r2SCAN+rVV10 gives LaMg3InAs4 in P3m1 a calculated smallest direct gap of 1.01 eV.
HSE06 predicts that Ge2 N2 O1 in C2/m, no. 12 has a calculated smallest direct gap of 2.58 eV and a calculated band gap with SOC of 2.39 eV.
HSE06 predicts that Li6LaAs3 in R3m has a calculated smallest direct gap of 2.38 eV and a calculated band gap with SOC of 1.53 eV.
HSE06 predicts that BaIn2Te4 in Cccm has a calculated smallest direct gap of 1.83 eV.
r²SCAN gives Ge1 N3 Ta1 in C2/m, no. 12 a calculated smallest direct gap of 1.54 eV.
HSE06 gives Hf2 N2 Te1 in Cmc2_1, no. 36 a calculated smallest direct gap of 2.50 eV, a density ρ of 7.71 g/cm^3 and a formation energy ΔE_cp relative to the most competing phases of 205 meV per atom.
r2SCAN+U predicts that Mn1 O3 Tc1 in R-3, no. 148 has a calculated smallest direct gap of 1.90 eV and a calculated band gap with SOC of 1.51 eV.
r2SCAN+rVV10 predicts that ZnGa2HfS6 in P1 has a calculated smallest direct gap of 1.47 eV.